Computed values

Pd5Ir (#12) / PBEsol / average volume per atom: 14 Å³/atom
NbSeS (R-3m) / rev-vdW-DF2 / average volume per atom: 21 Å³/atom